DFT results

We ran r2SCAN meta-GGA on Ni segregated to the coincidence interface between Rh(111) and N-terminated wurtzite AlN(000-1) (1 solute per 0.75 nm², 4:3 surface unit cell match, twist angle 30°, AlN strain -0.1% and -0.1%) (remark: not checked against measurements; an idealized interface, with no sites tried inside the AlN; includes a transfer of charge that parted faces wouldn't have) and found that its free-surface segregation energy from a substitutional site in bulk Rh (negative if bound) (solute on the AlN fracture surface) is -1.23 eV. When Ti at the coincidence interface between Rh(111) and bcc Ta(110) (solute coverage 1 atom per 0.75 nm², 6:5 coincidence cell, 19.5° rotation, Ta strained -0.4% and -2.4%) is calculated with r2SCAN meta-GGA (remark: not checked against measurements; an idealized interface, with no sites tried inside the Ta; the host has moments that may be an artifact; the conductor would break within itself first), the free-surface segregation energy from a substitutional site in bulk Rh (negative if bound) (solute on the Ta fracture surface) is 3.00 eV. When Sn at the Rh/TiN coincidence phase boundary with (111) planes facing each other and N-terminated TiN (1 solute per 1.00 nm², 16:13 surface unit cell match, twist angle 13.9°, TiN strain -0.4% and -0.4%) is calculated with r2SCAN meta-GGA (remark: not checked against measurements; an idealized interface, with no sites tried inside the TiN; the host has moments that may be an artifact), the free-surface segregation energy from a substitutional site in bulk Rh (negative if bound) (solute on the Rh fracture surface) is -1.47 eV.